Simulation summary

compound & space group & functional & remark & highest-frequency Γ mode without LO–TO splitting [cm^-1] \\
\hline
MnCsCl$_3$ & Pm$\bar{3}$m & r2SCAN+U+rVV10 & without LO-TO splitting & 228 \\
CdCu$_2$GeTe$_2$Se$_2$ & Fmm2 & r2SCAN+rVV10 & without LO-TO splitting & 246 \\
SrV(AsO4)2 & C2/m & r2SCAN+U & has imaginary modes; without LO-TO splitting & 926 \\
Rb2CrO4 & Pnma & DFT-r2SCAN & without LO-TO splitting & 967 \\
MgCdS2 & Cm & DFT-r2SCAN & without LO-TO splitting & 347 \\
Li$_4$P$_2$O$_8$·4H$_2$O & P2$_1$/c & DFT-r2SCAN & has imaginary modes; without LO-TO splitting & 3699 \\
SiPO$_5$H & C2/c & DFT-r2SCAN & without LO-TO splitting & 3630 \\
Mg2ZnBi2 & P3m1 & r2SCAN+rVV10 & has imaginary modes; without LO-TO splitting & 257 \\